Computed values

Crystal	System	Method	Remark	3D migration barrier [eV]
BN	Cr migration by the interstitial mechanism, zinc-blende, charge +2, unpaired electrons: 2	RPA+ on HSE06's orbitals	this method missed its lab check	2.27
bixbyite indium oxide	P diffusing interstitially, charge state +5	DFT-r2SCAN	r2SCAN's barrier changed by -0.57 eV from the smaller supercell to the larger, so it may not be converged in the cell's size	1.99